polar-face SiO2/4H-SiC interface model 3, Si atom (bonded to 3 C at 2.00 to 2.02 Å; 0.0 Å from the defect's centre; 0.4 Å into the 4H-SiC from the interface at the Si face (0001) of 4H-SiC) at a Si dangling bond (backed by three C) (charge -1; 0.4 Å into the 4H-SiC from the interface at the Si face (0001) of 4H-SiC) in a stack by PBEsol ΔSCF on HSE06 geometries (remark: atoms' shifts narrowly missed their lab check; one small model of the interface; the frozen core made Si's shifts 12% too large in test molecules) -> E_B(Si 2p, with defect) − E_B(Si 2p, same atom without defect) -1.88 eV, contribution of initial-state effects to the silicon 2p XPS shift compared with the same atom without the defect -1.56 eV, Si 2p ΔBE, final-state part (with defect minus without, same atom) -0.32 eV
electron-induced dipolar dissociation of gaseous SiHCl2I into I⁻ and SiHCl2⁺ by r2SCAN-D4//ωB97X-D3(BJ) (remark: not checked against measurements) -> 0 K thermochemical threshold energy 7.96 eV
Nb2N (diniobium nitride) (No. 162), migration of the Al interstitial by PBEsol on r2SCAN geometries (remark: not checked against measurements) -> barrier to migration parallel to the (001) plane 1.59 eV, migration energy for three-dimensional diffusion 2.25 eV, solution energy at the highest saddle point, relative to bulk Al 6.76 eV, true interstitial energy above the ground-state configuration on a host lattice site 0.27 eV, E_m for the direct interstitial mechanism, solute never residing on a host site 1.33 eV
the product complex of the gas-phase reaction Al(CH3)3 + SiCl(OSiH3)3 → Al(CH3)2Cl + Si(CH3)(OSiH3)3, singlet; second reactant: a molecular model of a chloride; surface modeled: silica by r2SCAN-D4//ωB97X-D3(BJ) (remark: not checked against measurements) -> H(298 K) − ΣH(free reactants, 298 K) -159.5 kJ mol⁻¹